First-principles data

[DFT (r2SCAN)] amorphous Ga-Zn oxide (Ga:Zn = 5:1), Ga atom (bonded to 4 O; 2.97 Å from the defect) at interstitial H (charge -1; as H on metal; nearest metals Ga at 1.6 Å, Zn at 1.9 Å, Ga at 3.0 Å, Ga at 3.2 Å and Ga at 3.2 Å) (remark: not checked against measurements; a learned potential made the glass; usually not the lowest form at this charge; without the cell's charged background, about 0.2 eV higher per unit of positive charge; with the core hole its sign may differ): initial-state Ga 1s binding energy relative to the average for gallium in the defect-free film = -0.21 eV, ΔEB(Ga 1s, initial state) with respect to the same site in the defect-free cell = -0.11 eV